RPBE gives V_O near the a-Al2O3/a-SiO2 interface (0.9 Å into the amorphous SiO2 from interface 1, total charge 0, reaction: Si-Si + H2O → Si-OH + H-Si) (remark: one path at one site in one model; an end point may not be fully relaxed; the path dips below its end; the products have a lower arrangement; not checked against measurements) an energy of the final state relative to the neutral site alone and H2O in the gas of 1.27 eV. DFT-PBEsol predicts that ZrO2 (Pca2₁) (-1% biaxially strained (101) film, homogeneous polarization reversal, O ions traversing the metal planes, Pbcm path) (remark: the same calculation in r2SCAN+rVV10 missed its lab check; real films switch at far lower fields) has an intrinsic coercive field from the path's steepest slope (forward) of 13.8 MV/cm and an intrinsic coercive field from the path's steepest slope (backward) of 13.9 MV/cm.